Simulation summary

Q: What does CCSD(T)//ωB97X-D3(BJ) give for the gas-phase dissociative electron attachment e⁻ + CrF3 → CrF2 + F⁻ (remark: not checked against measurements)?
A: The thermochemical threshold energy at 0 K is 1.35 eV.

Q: What does transition-state theory on rev-vdW-DF2//r²SCAN+rVV10 give for tetrakis(tert-butoxo)hafnium adsorbed on a full inhibitor layer of acetylacetone (enol) (bound by Hacac + NH2* → C5H7O2* + NH3; 3.4 per nm²) on amorphous Si₃N₄ with surface densities of 4.3 NH₂ and 4.3 NH per nm² (1.16 nm² cell, gas at 10 Pa) (remark: not checked against measurements; crowded by its periodic images; one patch of a glass that a learned potential made; the slab has a lower form; with estimated vibrations)?
A: The log10 of the equilibrium fractional coverage by the intact molecule, ignoring reactions (250 °C) is -9.3.

Q: What does r²SCAN-D4//ωB97X-D3(BJ) give for the gas-phase reaction Al(CH3CH(CH3)O)(CH3)2 + cyclo[OSiH2OSiH2OSiH2OSiH2] → Al(OSiH2OSiH2OSiH2OSiH2CH3)(CH3CH(CH3)O)(CH3) (second reactant: a molecular model of a siloxane ring of four Si; surface modeled: silica) (remark: not checked against measurements; the new group bends back onto the metal, which a surface may not allow)?
A: The reaction enthalpy at 298 K is -140.0 kJ/mol.

Task: estimate the optB88-vdW//rev-vdW-DF2 result for CFC(O)CCO on Cu(111) (remark: the same calculation in rev-vdW-DF2 missed its lab check).
Answer: formation energy (against H2O(g), CH4(g), HF(g) and H2(g)) 8.50 eV

Task: estimate the r²SCAN result for a Zn atom (bonded to 4 O; 3.96 Å from the defect) at an O vacancy holding two H (charge 0; as two H on metals; the missing O was bonded to 2 Ga and 1 Zn; nearest metals Ga at 1.7 Å, Ga at 1.9 Å, Zn at 3.4 Å, In at 3.9 Å and Ga at 4.1 Å) in low-density a-InGaZnO₄ (ρ = 5.24 g/cm³) (remark: such values missed their lab check; a learned potential made the glass).
Answer: quadrupole coupling C_Q of ⁶⁷Zn 26.4 MHz and field-gradient asymmetry η 0.71

Task: estimate the HSE06 ΔSCF on r²SCAN geometries result for the metal atom (of those within 4 Å) whose 1s level changes most at an O vacancy (charge +2) in a-InZnO (In:Zn = 5:1) (remark: not checked against measurements; a learned potential made the glass; some sites aren't minima in HSE06; some sites include a lasting rearrangement of the glass).
Answer: scatter (1σ) of the core-level In 3d binding-energy shift (over 7 sites where that is In) 0.26 eV

Task: estimate the GGA-PBEsol result for AlN (wurtzite), Lu content 8.33% of cation sites ((0001) film at -3% biaxial strain, one quasi-random Al44Lu4N48 cell) (remark: the same calculation in r2SCAN+rVV10 missed its lab check).
Answer: optical permittivity perpendicular to c 4.77 and optical permittivity along c 5.03

Q: What does PBEsol (partly with r²SCAN force constants) + T-matrix give for interstitial Cu in beta-Ga2O3 [C2/m] (charge +1) (remark: not checked against measurements; the defect's scattering is probably a little low; a weak resonance can come from the cell's size)?
A: The resonant phonon-scattering frequency is 1.9 THz.